DFT results

ordered GeS0.25Te0.75 (space group Cm), point defect Ga_Ge (site 1 of 3), doped with 6.25% gallium; r2SCAN; cell length a 11.89 Å; lattice constant b 8.123 Å; unit-cell parameter c 4.417 Å; average nearest-neighbor distance at the doped site 2.482 Å; change in average atomic volume -0.421 %
potassium aluminum molybdate (KAlMo2O8) (space group P-3m1); PBE; cell length a 5.609 Å; unit-cell parameter c 7.330 Å; vs measured: a = 5.545, c = 7.07 Å (X-ray diffraction)
aluminum nitride (AlN), point defect O_N, 1-in-24 replacement; PBE; cell length a 3.137 Å; unit-cell parameter c 5.041 Å; average bond length at the dopant site (4 nearest neighbors) 1.971 Å; change in average atomic volume 0.865 %
ScRu3C (space group Pm-3m), Hf substituting for Sc, 12.5% Hf; PBE; cell length a 4.076 Å; average bond length at the dopant site (12 nearest neighbors) 2.862 Å; change in average atomic volume -0.007 %
ordered InP0.8As0.2 (space group I-4m2); PBE; cell length a 4.249 Å; unit-cell parameter c 29.98 Å; mass density 4.744 g/cc; mean NN distance 2.594 Å; minimum interatomic distance 2.587 Å
Hf2TiNbN4 (space group Pmmm); PBEsol; cell length a 3.104 Å; lattice constant b 4.402 Å; unit-cell parameter c 6.245 Å
AlSb (space group F-43m); PBE; cell length a 6.218 Å; mass density 4.109 g/cc; mean NN distance 2.693 Å; mean interatomic distance between antimony and its 4 nearest neighbouring atoms 2.693 Å; vs measured: a = 6.136 Å (zincblende, 298 K), density 4.26 g/cm³ (300 K)
ordered Ta0.5Nb0.5P (space group P-6m2), point defect Ti_Ta, 1-in-9 replacement; PBEsol; cell length a 3.285 Å; unit-cell parameter c 6.637 Å; average bond length at the dopant site (6 nearest neighbors) 2.505 Å; change in average atomic volume -0.079 %